{"formula": "Cs3KNiO4", "sg": "Cm", "xc": "HSE06 hybrid DFT", "mean distance from Cs to its 4 nearest neighbours [Å]": 2.962, "mean distance from K to its 4 nearest neighbours [Å]": 2.685}